formula  system  method  remark  result
AlI3/Al-terminated Al3Ti(110) with an Ti precoverage of 17.9 nm⁻²  supercell area of 1.4 nm²  rev-vdW-DF2  this method missed its lab check on clean surfaces; the surface itself rearranges; the program warned about an electronic state; an adsorbate has partly split; it may split as it lands  binding energy to the surface (negative if bound) -4.31 eV
XeF2 adsorbed on hydroxylated monoclinic HfO2(001) with 7.6 × 10¹⁴ bridging OH per cm²  intact molecule, surface coverage 0.95 nm^-2  rev-vdW-DF2//r2SCAN+rVV10  not checked against measurements; at best metastable, as a reacted form is lower in r2SCAN+rVV10  ΔE_ads (negative means binding) -0.63 eV
Mo(N(CH3)2)4 adsorbed on Mo(321) precovered with 6.6 CO per nm²  supercell area of 1.67 nm²  rev-vdW-DF2  this method missed its lab check on clean surfaces; the layer rearranges into a higher form than its reference, and a lower one may exist  binding energy to the surface (negative if bound) -2.89 eV
CH3 on Ru(10-15) with 1.2 chd nm⁻² preadsorbed  1.69 nm² cell, chd: 1,3-cyclohexadiene  rev-vdW-DF2  this method missed its lab check on clean surfaces  binding energy to the surface (negative if bound) -2.46 eV